First-principles data

| crystal | space group | case | theory | computed VBM–CBM gap [eV] |
|---|---|---|---|---|
| TiNbMo5 | Fmm2 | - | r2SCAN+SOC | 0.00 |
| (11-20)-oriented GeSi3C surface | R-3m | 7.2 Å thin film | GGA-PBEsol | 0.00 |
| (1 1 0)-oriented Nb3Ag2 surface | I4/mmm | 4.7 Å thin film | HISS | 0.00 |
| VZnPt7 | Imm2 | - | HISS | 0.00 |